DFT results

| Compound | System | Functional | Remark | Trap energy ET − EV for the +6/-2 transition, with respect to the a-InGaZn4O7 valence band [eV] |
|---|---|---|---|---|
| carbon on the oxygen site near the interface of a-Al2O3 on a-InGaZn4O7 | a-InGaZn4O7 side of interface 1, d = 1.9 Å | TASK | one site in one model; the glass itself may hold the carrier; includes a wider rearrangement of the stack; an unsure charge correction; the same calculation in HSE06 missed its lab check | 1.51 |